With BEEF-vdW, we obtain for ordered Ni3In0.5Ga0.5 (P4/mmm) a density of states within about 0.4 eV of the Fermi level of 0.983 states/eV per atom, a spin polarisation near the Fermi level of -29.82 % and a largest spin moment on one atom of 0.349 μB.

Calculations on Sc2Al3Ge2 (C2/m) with WC+SOC yield a density of states within about 0.4 eV of the Fermi level of 0.318 states/eV per atom.